LAK on r2SCAN geometries predicts that a Zn atom (with a share of the trapped electrons; neighbours O at 2.03, 2.09 and 2.11 Å; nearest metal Zn at 2.42 Å; 4.84 Å from the defect) at an O vacancy holding one H (charge -1; as H on metal; the missing O was bonded to 3 In and 2 Zn; nearest metals In at 1.8 Å, Zn at 2.1 Å, In at 2.3 Å, In at 2.8 Å and Zn at 2.9 Å) in amorphous In-Zn mixed oxide with a molar In-to-Zn ratio of 1:2 (remark: such values missed their lab check; a learned potential made the glass; it may ionize in a larger cell; metals trap two of the electrons, and in HSE06 such forms are almost never as stable as charge +1) has a nuclear quadrupole coupling constant C_Q of ⁶⁷Zn of 17.0 MHz and an electric-field-gradient (EFG) asymmetry η of 0.73.